Computed values

compound  space group  case  functional  remark  result
amorphous mixed oxide of indium, gallium and zinc in the atomic proportions 3:1:1  -  H atom (neighbours Zn at 1.70 Å (which has 3 O), In at 1.88 Å (5 O); nearest O at 2.49 and 2.52 Å) at interstitial H (charge -1; as H on metal; nearest metals Zn at 1.7 Å, In at 1.9 Å, Zn at 2.3 Å, In at 2.7 Å and In at 3.3 Å)  HSE06 on r2SCAN geometries  such values missed their lab check, which had only other elements; a learned potential made the glass; usually not the lowest form at this charge; includes a lasting rearrangement of the glass  ²H NMR quadrupolar coupling parameter C_Q 0.057 MHz; asymmetry η_Q of the quadrupole coupling tensor 0.42
δ-YH2  -  r²SCAN geometry  r²SCAN  -  resistivity–mean free path product, constant-λ approximation 15.1 ×10⁻¹⁶ Ω m²
amorphous mixed oxide of indium, gallium and zinc in the atomic proportions 2:2:1  -  O atom (bonded to 2 In and 1 Ga; 2.68 Å from the defect) at interstitial H (charge -1; as H on metal; nearest metals Ga at 1.5 Å, Ga at 2.5 Å, In at 2.6 Å, In at 3.0 Å and In at 3.1 Å)  HSE06 on r2SCAN geometries  such values missed their lab check; a learned potential made the glass; usually not the lowest form at this charge; includes a lasting rearrangement of the glass  oxygen-17 quadrupolar coupling C_Q 5.20 MHz
the gas-phase dissociation PH2(NEtMe)⁺ → PH(NEtMe) + H⁺  -  -  ωB97M-V//ωB97X-D3(BJ)  not checked against measurements  E_diss at 0 K 8.83 eV
tetragonal PbTiO3  P4mm  interstitial Co  r²SCAN  a lower state may be missing  number of unpaired electrons per defect of charge +3 2; number of unpaired electrons per defect of charge +2 1; number of unpaired electrons per defect of charge +1 0.0; Co site-projected magnetic moment inside the PAW augmentation sphere, defect charge +3 1.69 μ_B; Co site-projected magnetic moment inside the PAW augmentation sphere, defect charge +2 0.99 μ_B
gas-phase dissociation SiF3(NEtMe) → SiF2(NEtMe) + F  -  -  r2SCAN-D4//ωB97X-D3(BJ)  not checked against measurements  0 K bond dissociation energy 6.80 eV
amorphous In-Ga-Zn oxide (In:Ga:Zn = 1:3:6)  -  Zn atom (neighbours O at 1.90, 1.92 and 1.96 Å; H at 1.89 Å; nearest metal Ga at 2.95 Å; 1.89 Å from the defect) at an O vacancy holding one H (charge 0; as H on metal; the missing O was bonded to 2 In, 1 Ga and 1 Zn; nearest metals In at 1.9 Å, Zn at 2.0 Å, Ga at 2.6 Å, In at 2.6 Å and Zn at 3.0 Å)  LAK on r2SCAN geometries  a learned potential made the glass; this form is never the stable one in HSE06  local s spin magnetization inside the PAW sphere 0.002 electrons; atomic p spin population (PAW sphere) 0.003 electrons; net spin of d character in the atom's projector augmented-wave sphere 0.003 electrons
AlN  -  P-on-N substitution  r2SCAN with HSE06 band edges  such peaks were too low in GaN  emission peak energy for radiative electron capture in charge state +1 3.75 eV